{"compound": "NdRhTe", "space_group": "F-43m", "method": "r2SCAN+rVV10", "energy of formation [eV/atom]": -1.23}
{"compound": "SrAu4Zn", "space_group": "P-6m2", "method": "r2SCAN", "energy of formation [eV/atom]": -0.47}
{"compound": "LiYF4", "space_group": "I41/amd", "method": "r2SCAN", "energy of formation [eV/atom]": -4.03}
{"compound": "VFeCo4Ga2", "space_group": "I41/amd", "method": "r2SCAN", "energy of formation [eV/atom]": -0.28}
{"compound": "Li2TiS3", "space_group": "C2/m", "method": "rev-vdW-DF2", "energy of formation [eV/atom]": -1.44}
{"compound": "CaSnS3", "space_group": "Pnma", "method": "HSE06+D3", "energy of formation [eV/atom]": -1.27}
{"compound": "SrC3F", "space_group": "P-3m1", "method": "r2SCAN", "energy of formation [eV/atom]": -1.28}
{"compound": "Sc2TiB4N", "space_group": "R-3m", "method": "r2SCAN", "energy of formation [eV/atom]": -1.27}
{"compound": "Ca4(O2)F6", "space_group": "Cmmm", "method": "r2SCAN+rVV10", "energy of formation [eV/atom]": -3.74}
{"compound": "NiMnO3", "space_group": "Pnma", "method": "r2SCAN+U", "energy of formation [eV/atom]": -1.49}
{"compound": "MgZnAl2Sb2Te2", "space_group": "P21", "method": "r2SCAN", "energy of formation [eV/atom]": -0.51}
{"compound": "Cu3TiTe3I", "space_group": "R3m", "method": "r2SCAN+rVV10", "energy of formation [eV/atom]": -0.41}
{"compound": "Ti3TaFe2NiIrAs4", "space_group": "P2221", "method": "r2SCAN", "energy of formation [eV/atom]": -0.70}
{"compound": "Mg3CuGa4", "space_group": "P4/mmm", "method": "r2SCAN", "energy of formation [eV/atom]": -0.09}
{"compound": "NbSbO5", "space_group": "Cmcm", "method": "HSE06", "energy of formation [eV/atom]": -2.01}
{"compound": "Y2InSbO7", "space_group": "Imma", "method": "r2SCAN", "energy of formation [eV/atom]": -2.77}
{"compound": "RuRhAl5Si", "space_group": "P-6m2", "method": "r2SCAN", "energy of formation [eV/atom]": -0.59}
{"compound": "Au2SnSb", "space_group": "P4/mmm", "method": "r2SCAN", "energy of formation [eV/atom]": -0.06}
{"compound": "In3As2P", "space_group": "I-4m2", "method": "r2SCAN+rVV10", "energy of formation [eV/atom]": -0.35}
{"compound": "Ac3Au3As4", "space_group": "I-43d", "method": "r2SCAN", "energy of formation [eV/atom]": -1.03}
{"compound": "ReOs2Al3Ge2", "space_group": "P4mm", "method": "r2SCAN", "energy of formation [eV/atom]": -0.34}
{"compound": "Si2Te3", "space_group": "P1", "method": "HSE06", "energy of formation [eV/atom]": -0.15, "expt.": "Si2Te3 (P-31c): formation enthalpy = -0.161 eV/atom (298 K)"}
{"compound": "ScIn(PO4)2", "space_group": "I-4m2", "method": "HSE06", "energy of formation [eV/atom]": -2.56}
{"compound": "ordered GaSe0.5S0.5", "space_group": "R3m", "method": "r2SCAN", "energy of formation [eV/atom]": -0.72}